Computed values

Within PBEsol+DMFT, tantalum nickel germanide (TaNiGe) [Pnma] is found to have a long-time d-shell moment in the paramagnet (maximum over sites) of 0.045 μ_B, a max. d-shell μ_inst of 0.996 μ_B and a mass enhancement factor of 1.117.

Within PBEsol+DMFT, a slab model of the (001) surface of RuIr₃Co intermetallic (thickness t ≈ 10 Å (ordered-cell indices), Rh substitution at the outermost Ir sites) is found to have a long-time d-shell moment in the paramagnet (maximum over sites) of 0.520 μ_B, a max. d-shell μ_inst of 1.663 μ_B and a mass enhancement factor of 1.424.

Fe₃Pd₃PtNi₂ intermetallic [Cm] was studied in PBEsol+DMFT, where its long-time d-shell moment in the paramagnet (maximum over sites) equals 2.824 μ_B and its max. d-shell μ_inst equals 2.968 μ_B.

Substitutional Cu on the vanadium site (Cu(V)) in trirutile VTa₂O₆ (on 1 of 4 sublattice sites) was studied in PBEsol+DMFT (remark: not the ground state), where its long-time d-shell moment in the paramagnet (maximum over sites) equals 2.901 μ_B and its max. d-shell μ_inst equals 3.007 μ_B.

Within PBEsol+DMFT, Fe₃Pt₂Ni intermetallic [C2/m] is found to have a long-time d-shell moment in the paramagnet (maximum over sites) of 2.581 μ_B and a max. d-shell μ_inst of 2.803 μ_B.

Within PBEsol+DMFT, BaLaTi2O5 [P4/mmm] is found to have a long-time d-shell moment in the paramagnet (maximum over sites) of 0.192 μ_B and a max. d-shell μ_inst of 1.335 μ_B.

Within PBEsol+DMFT, a neutral Fe monovacancy (VFe) in iron bismuth oxide (FeBiO₄) [Cmmm] (supercell size: 24 atoms) is found to have a long-time d-shell moment in the paramagnet (maximum over sites) of 4.619 μ_B and a max. d-shell μ_inst of 4.660 μ_B.

Within PBEsol+DMFT, a (110) film of RhCo (about 9 Å thick ({100} on the underlying cubic axes)) is found to have a long-time d-shell moment in the paramagnet (maximum over sites) of 1.339 μ_B, a max. d-shell μ_inst of 1.835 μ_B and a mass enhancement factor of 2.410.

Within PBEsol+DMFT, Li2Ni13Au5 [I-4] (far pair) is found to have a long-time d-shell moment in the paramagnet (maximum over sites) of 0.396 μ_B and a max. d-shell μ_inst of 1.020 μ_B.

A slab model of the (101) surface of Pt₃Ga intermetallic (roughly 9 Å in thickness, outermost Pt sites occupied by Ni) was studied in PBEsol+DMFT, where its long-time d-shell moment in the paramagnet (maximum over sites) equals 0.457 μ_B, its max. d-shell μ_inst equals 1.036 μ_B and its mass enhancement factor equals 1.982.

Within PBEsol+DMFT, lithium calcium ruthenium oxide (LiCa₂RuO₆) [P2₁/c] is found to have a long-time d-shell moment in the paramagnet (maximum over sites) of 0.532 μ_B and a max. d-shell μ_inst of 1.756 μ_B.

The (010) surface plane of zirconium vanadium sulfide (ZrVS₄) [Pc] (film thickness 18.1 Å) was studied in PBEsol+DMFT, where its long-time d-shell moment in the paramagnet (maximum over sites) equals 1.913 μ_B and its max. d-shell μ_inst equals 2.362 μ_B.

Within PBEsol+DMFT, Ga substituting for Al (8-fold site) in TiIr2RhAl4 [R-3m] (1 in 16) (remark: not the ground state) is found to have a long-time d-shell moment in the paramagnet (maximum over sites) of 0.874 μ_B and a max. d-shell μ_inst of 1.814 μ_B.

NiPt₇Cu intermetallic [Imm2] was studied in PBEsol+DMFT, where its long-time d-shell moment in the paramagnet (maximum over sites) equals 0.438 μ_B, its max. d-shell μ_inst equals 1.065 μ_B and its mass enhancement factor equals 1.235.

Within PBEsol+DMFT, nickel manganese oxide (Ni₂Mn₃O₈) [C2/m] is found to have a long-time d-shell moment in the paramagnet (maximum over sites) of 2.940 μ_B and a max. d-shell μ_inst of 3.132 μ_B.

NiPSe₃ [R3̄] was studied in PBEsol+DMFT (remark: not the ground state), where its long-time d-shell moment in the paramagnet (maximum over sites) equals 1.799 μ_B and its max. d-shell μ_inst equals 1.866 μ_B.